BaCa2Ag2 (Cmc21); DFT-r2SCAN; unscreened plasma energy of free electrons 2.51 eV; least unscreened plasma energy over polarisations 2.28 eV; lowest plasmon 8.33 eV; plasmonic quality −ε1/ε2 at 633 nm 1.7; sunlight absorbed by an opaque piece 32 %; daylight through a 10 nm film 57 %
Pu3HgCs2O12 (P-1); r2SCAN+U; volume 18.2 Å³ per atom
SnV6Sb (Pm-3); DFT-r2SCAN; states at the Fermi level per eV per atom of its element (V 3d) 1.07; states at the Fermi level per eV per atom of its element (Sn 5s) 0.004; states at the Fermi level per eV per atom of its element (Sn 5p) 0.082; states at the Fermi level per eV per atom of its element (Sb 5s) 0.004; states at the Fermi level per eV per atom of its element (Sb 5p) 0.045
HfH2P2O6 (P-3m1); DFT-HSE06; theoretical least direct gap 6.71 eV; theoretical band gap with spin-orbit coupling 6.68 eV; theoretical least direct gap with spin-orbit coupling 6.68 eV
C13H15NO6 (P-1); r2SCAN+rVV10; electron density of states mass 9.1 m_e; effective density of conduction states at 300 K 6.9e+20 per cm³; distance to the next conduction band 0.18 eV; hole mass 6.0 m_e; hole density of states mass 9.1 m_e; effective density of valence states at 300 K 6.9e+20 per cm³
Ni12CaP6 (R-3m); DFT-r2SCAN; volume 12.6 Å³ per atom
Ni2Zr2Sc (C2/m); DFT-r2SCAN; volume 18.0 Å³ per atom
Cs2KCu2Br6 (C2/m); DFT-HSE06; theoretical gap of one spin 4.55 eV
C12H9Ag3As2N2O12 (P-1); r2SCAN + spin-orbit coupling; valence spin splitting 0.00 meV; valence spin splitting coefficient α 0.00 eV Å; conduction spin splitting 0.00 meV; conduction spin splitting coefficient α 0.00 eV Å
RhBiO3 (R3c); DFT-r2SCAN; elastic constant (C11) 274 GPa; elastic constant (C12) 168 GPa; elastic constant (C13) 104 GPa; elastic constant (C33) 142 GPa; elastic constant (C44) 87.5 GPa; elastic constant (C14) -30.4 GPa
CsHS2O7 (P-1); DFT-r2SCAN; mean electron mass 0.60 electron masses
LaMo3(BO3)4 (R32); r2SCAN+U; bulk over shear modulus 3.76; longitudinal sound speed 6.81 km/s; transverse sound speed 3.02 km/s; mean sound speed 3.41 km/s; Debye temperature 452 K; minimum lattice thermal conductivity 1.4 W/(m K)